DFT results

Calculations on hcp Ir [P63/mmc, no. 194] (+3.6% biaxial strain in the (11-20) plane, other dimensions held) with optB88-vdW yield a min. optical phonon freq. at Γ (imag. as negative) of 88.68 cm^-1.
Calculations on Sb2Se3 [R-3c] with GGA-PBEsol yield a min. optical phonon freq. at Γ (imag. as negative) of 23.25 cm^-1.
Calculations on Ti3MoRu2 intermetallic [Cmmm, no. 65] with r²SCAN yield a min. optical phonon freq. at Γ (imag. as negative) of 144.0 cm^-1.
Calculations on HgZn4SSe4 [R3m, no. 160] (-0.5% biaxial strain in the (10-10) plane) with Stillinger-Weber (force field) yield a min. optical phonon freq. at Γ (imag. as negative) of 35.76 cm^-1.
Calculations on Ga4NP2As [R3m] with SevenNet-l3i5 (machine-learned potential) yield a min. optical phonon freq. at Γ (imag. as negative) of 52.70 cm^-1.
With AM05, we obtain for Sr2Ag2SeTeF2 [P4mm, no. 99] a min. optical phonon freq. at Γ (imag. as negative) of 60.75 cm^-1.
Calculations on L12 PtNi3 [Pm-3m] with PET-OMat-S (machine-learned potential) yield a min. optical phonon freq. at Γ (imag. as negative) of 152.7 cm^-1.
With PET-MAD-S 1.6 (machine-learned potential), we obtain for MoWGe2Si2 [C2/m, no. 12] a min. optical phonon freq. at Γ (imag. as negative) of 146.3 cm^-1.